[LDA] CoAg in P4/nmm, cell parameters taken from CoPt: magnetization M = 0.74 μ_B/atom
[AM05] MnAg5 in Cmmm: magnetization M = 0.72 μ_B/atom
[GGA-PBEsol] Rh5Co in P2/m, 120° spiral magnetic order (remark: doubtful): magnetization M = 0.00 μ_B/atom
[r2SCAN+rVV10] HfVSe3Te in Pm: magnetization M = 0.22 μ_B/atom
[rMS-RPBEl] MnSnGe in I4mm, spins parallel: magnetization M = 0.86 μ_B/atom
[GGA-PBEsol] MnFe5CoNi in Immm: magnetization M = 2.03 μ_B/atom
[optB88-vdW] Co4PtNi in Pmm2: magnetization M = 1.24 μ_B/atom
[LDA] Ni8Cd in I4/mmm: magnetization M = 0.39 μ_B/atom
[HSE] double perovskite La2FeCoO6 in R-3, under uniaxial strain of -2.25% in the [0001] direction, other dimensions fixed: magnetization M = 0.50 μ_B/atom
[GGA-PBEsol] CuZnS2O8 in C2/m, biaxially strained by +0.75% in the (001) plane: magnetization M = 0.08 μ_B/atom
[MS-PBEl] Ti3WAlCo in Amm2: magnetization M = 0.12 μ_B/atom
[LDA] TaNbCo4Al2 in P4/mmm: magnetization M = 0.38 μ_B/atom